We ran r²SCAN+U+rVV10 on MnO2 in R-3m and found that its magnitude of CQ(O) is 2.17 MHz and its maximum oxygen nuclear quadrupole resonance (NQR) frequency is 0.650 MHz.

When Rh₇Zn in Fm3̄m is calculated with r²SCAN, the Rh 4d projected DOS at the Fermi level (states/eV per Rh atom) is 1.08 and the Zn 3d projected DOS at the Fermi level (states/eV per Zn atom) is 0.016.

We ran r²SCAN on Sc2Pt2In3Ge in Cm and found that its elastic stiffness constant C46 is -0.7 GPa.

When BaHo₄Si₅O₁₇ in P2₁/m is calculated with r²SCAN, the E_f is -3.49 eV/atom.

When V₆O₇F₅ in P1 is calculated with r²SCAN+U, the hole effective mass at 24° from [011̄] is 3.5 mₑ, the hole effective mass at 15° from [110] is 5.9 mₑ and the hole effective mass at 14° from [11̄1̄] is 8.7 mₑ.

When NiP₂O₇ in P1̄ is calculated with r²SCAN+U, the net spin moment is 0.40 μB per atom.

When AgAuF₆ in P312 is calculated with HSE06, the calculated smallest direct gap is 1.54 eV, the calculated Eg (with SOC) is 1.45 eV and the calculated minimum direct band gap with spin-orbit coupling is 1.51 eV.

We ran r²SCAN on V₂Rh₃Zn in P4/mmm and found that its number of electrons in occupied 3d states per V atom is 3.8, its V 3d-band center vs. EF (occupied states) is -2.28 eV, its number of electrons in occupied 4d states per Rh atom is 8.4, its Rh 4d-band center vs. EF (occupied states) is -3.06 eV, its number of electrons in occupied 3d states per Zn atom is 10 and its Zn 3d-band center vs. EF (occupied states) is -7.17 eV.